Calculated properties

Ti$_{2}$Pt$_{2}$GeSn (R3m) | r2SCAN+D3(BJ)-ATM | lowest optical phonon frequency at Γ (imaginary shown as negative): 83.58 cm⁻¹ | average electronic part of the relative permittivity: 17.96 | long-wavelength index of refraction (isotropic average): 4.238
nickel metavanadate (C2/m) | PBEsol | lowest optical phonon frequency at Γ (imaginary shown as negative): 82.45 cm⁻¹
hexagonal hafnium diboride, uniaxial strain ε = -1% along [1$\bar{1}$00] | SOGGA | lowest optical phonon frequency at Γ (imaginary shown as negative): 457.0 cm⁻¹
ScGe2 (Cmcm), +2.4% uniaxial strain along [001] | PET-OMAD-S (machine-learned potential) | lowest optical phonon frequency at Γ (imaginary shown as negative): 77.32 cm⁻¹
HfAu$_{4}$ (I4/m), uniaxial strain ε = -0.5% along [001] | PBEsol | lowest optical phonon frequency at Γ (imaginary shown as negative): 78.27 cm⁻¹
CaIn2O4 (Fd-3m), -1.2% biaxial strain in the (001) plane | PBEsol | lowest optical phonon frequency at Γ (imaginary shown as negative): 87.81 cm⁻¹
ZnInF6 (R-3), +5.4% shear strain between [0001] and [1-100] | r2SCAN | lowest optical phonon frequency at Γ (imaginary shown as negative): 108.6 cm⁻¹
LaTiPt2Al (I-4m2) | PBEsol | lowest optical phonon frequency at Γ (imaginary shown as negative): 90.81 cm⁻¹ | phonon contribution to the basal-plane electrical resistivity at 300 K: 56.55 micro-ohm cm | phonon contribution to the c-axis resistivity at 300 K: 226.0 micro-ohm cm | electron-phonon coupling strength λ: 0.543 | electronic mean free path at T = 300 K: 2.394 nm
Mg2ZrGeN4 (Pmn21) | r2SCAN | lowest optical phonon frequency at Γ (imaginary shown as negative): 124.3 cm⁻¹ | average electronic part of the relative permittivity: 5.191 | long-wavelength index of refraction (isotropic average): 2.278
AuNiSb (F$\bar{4}$3m) | MACE-MPA-0 (machine-learned potential) | lowest optical phonon frequency at Γ (imaginary shown as negative): 93.29 cm⁻¹
BaSr$_{2}$CaSe$_{4}$ (P2/m), uniaxial strain ε = -2% along [100] | r2SCAN | lowest optical phonon frequency at Γ (imaginary shown as negative): 63.97 cm⁻¹
HfTe (I41md) | LDA | lowest optical phonon frequency at Γ (imaginary shown as negative): 93.74 cm⁻¹
hexagonal Mn3Sn (P63/mmc) | SevenNet-l3i5 (machine-learned potential) | lowest optical phonon frequency at Γ (imaginary shown as negative): 24.97 cm⁻¹
FeCo$_{2}$Ga (Fm$\bar{3}$m), biaxially strained by +0.8% in the (001) plane | HSE06 | lowest optical phonon frequency at Γ (imaginary shown as negative): 186.0 cm⁻¹
In$_{2}$Ga$_{2}$AsSb$_{3}$ (P$\bar{4}$m2) | PET-OMAD-S (machine-learned potential) | lowest optical phonon frequency at Γ (imaginary shown as negative): 42.29 cm⁻¹
YIn3O6 (R3) | r2SCAN | lowest optical phonon frequency at Γ (imaginary shown as negative): 133.7 cm⁻¹ | average electronic part of the relative permittivity: 4.247 | long-wavelength index of refraction (isotropic average): 2.061 | optical birefringence (extraordinary minus ordinary): -0.059